crystal  symmetry  case  method  WF [eV]
Hf2Ag  I4/mmm  (107) surface  DFT-r2SCAN  3.87
Co9HoMg2(01-12) surface  R-3m  -  DFT-r2SCAN  4.23
AlC3Ta4(10-10) surface  P63/mmc  -  DFT-r2SCAN  3.79
C3Ti5V(010) surface  C2/m  -  DFT-r2SCAN  3.45
AlEr2Fe3(21-31) surface  R-3m  -  DFT-r2SCAN  3.33
Ga4Ti2Zr(101) surface  I4/mmm  -  DFT-r2SCAN  4.51
CuSb3(10-17) surface  R-3m  -  r2SCAN+rVV10  4.47
AlFe3Sc2(10-11) surface  R-3m  -  DFT-r2SCAN  3.10
Ti4Cd3  I4/mmm  (001) surface  DFT-r2SCAN  4.25
Pd2Zn  Pnma  (013) surface  DFT-r2SCAN  4.73
FeMn3(110) surface  Pmmm  -  r2SCAN+rVV10  4.64
CaLa2Sb2(110) surface  I4/mmm  -  r2SCAN+rVV10  2.76
NSc6Zr2(24-1) surface  C2/c  -  DFT-r2SCAN  3.52
AlFe4Zr(100) surface  F-43m  -  DFT-r2SCAN  4.37
HoIrSi2(021) surface  Cmcm  -  DFT-r2SCAN  3.40
Ti2SiN  P63/mmc  (10-10) surface  DFT-r2SCAN  3.60
YAlC  Cmcm  (150) surface  DFT-r2SCAN  3.47
naldrettite (Pd2Sb)  -  (130) slab  DFT-r2SCAN  4.69
MoN6Sc5(10-1) surface  C2/m  -  DFT-r2SCAN  2.71
Te5Ti(021) surface  Cmcm  -  r2SCAN+rVV10  4.62
Sr3Ga8  Immm  (017) surface  DFT-r2SCAN  3.59
GaNb5Sb2(111) surface  I4/mcm  -  DFT-r2SCAN  4.07
BNb5Si3(0001) surface  P63/mcm  -  DFT-r2SCAN  3.50
Magnéli phase O9V5(10-1) surface  P-1  -  DFT-r2SCAN  4.91
CaNiIn3  Pnma  (101) surface, no spin  DFT-r2SCAN  3.70
AcIr3Zn2  P6/mmm  (21-31) surface  DFT-r2SCAN  4.00
NOZr3(0001) surface  R-3  -  DFT-r2SCAN  4.15
Sc2IrGa  P4/mmm  (110) surface  DFT-r2SCAN  4.00
A15 AuZr3(221) surface  -  -  r2SCAN+rVV10  3.59
Ta5W3(110) surface  P4/mmm  -  r2SCAN+rVV10  4.95
KPb4S5(001) surface  I4/m  -  r2SCAN+rVV10  4.64
N4Ta2Y(100) surface  Pnma  -  DFT-r2SCAN  2.71